DFT results

CdCu2O3 [I-4m2]; PET-OMat-S (machine-learned potential); volume 13 Å³/atom